First-principles data

CdPbBr4 in P2/c / r2SCAN+U, scaled to measurement / r2SCAN+U-derived photon energy of Mn(II) emission: 1.93 eV
SrCaBe(SO4)F4 in I-4m2 / r2SCAN+U, scaled to measurement / r2SCAN+U-derived photon energy of Mn(II) emission: 2.74 eV
HfMgF6 in Fm-3m / r2SCAN+U, scaled to measurement / r2SCAN+U-derived photon energy of Mn(II) emission: 2.12 eV
MgLiSbO4 in I-42d / r2SCAN+U, scaled to measurement / r2SCAN+U-derived photon energy of Mn(II) emission: 2.38 eV
MgZnSnO4 in P4122 / r2SCAN+U, scaled to measurement / r2SCAN+U-derived photon energy of Mn(II) emission: 2.54 eV
strontium fluorotitanate (SrTiF6) in Fm-3m / r2SCAN+U, scaled to measurement / r2SCAN+U-derived photon energy of Mn(II) emission: 2.32 eV
W3Mg4Pb4Ca4TeO24 in P1 / r2SCAN+U, scaled to measurement / r2SCAN+U-derived photon energy of Mn(II) emission: 1.60 eV
ordered Mg0.2Zn0.8Se in Pmn2_1, ion: Mn2+ / r2SCAN+U, scaled to measurement / r2SCAN+U-derived photon energy of Mn(II) emission: 1.76 eV
HfMgBr6 in P-31c / r2SCAN+U, scaled to measurement / r2SCAN+U-derived photon energy of Mn(II) emission: 1.90 eV
MgCuLaS3 in Cmcm / r2SCAN+U, scaled to measurement / r2SCAN+U-derived photon energy of Mn(II) emission: 1.84 eV
Li2Ag4Ca3Mg3F18 in P4/mbm, ion: Mn2+ / r2SCAN+U, scaled to measurement / r2SCAN+U-derived photon energy of Mn(II) emission: 2.17 eV
AlCa2SrO4F in I4/mcm / r2SCAN+U, scaled to measurement / r2SCAN+U-derived photon energy of Mn(II) emission: 1.94 eV